According to rev-vdW-DF2//r2SCAN+rVV10, the removal of one surface atom as H2O(g) on rearranged OH-bearing amorphous SiO$_2$ surface at an adsorbed HF coverage of 4.1 nm⁻² (periodic surface cell, 1.45 nm² in area) (remark: not checked against measurements; a rebuilt layer, which a real surface needn't reach; an upper bound; one patch of a glass that a learned potential made) has a ΔE$_{removal}$ at the most favorable site found, with any ligands drawn from the surface of 0.69 eV. At the LAK ΔSCF on r2SCAN geometries level, a Zn atom (neighbours O at 1.91, 1.92, 1.94 and 2.04 Å; nearest metal Zn at 2.86 Å; 2.08 Å from the defect) at an O vacancy (charge +2; the missing O was bonded to 3 In and 1 Zn; nearest metals Zn at 2.1 Å, In at 2.2 Å, In at 2.8 Å, In at 2.9 Å and Ga at 3.1 Å) in amorphous In-Ga-Zn-O (In:Ga:Zn = 2:1:1) (remark: not checked against measurements; a learned potential made the glass; includes a lasting rearrangement of the glass; without the cell's charged background, about 0.2 eV higher per unit of positive charge) shows a Zn 2p core-level binding energy shift relative to the Zn average in the defect-free film of 0.43 eV.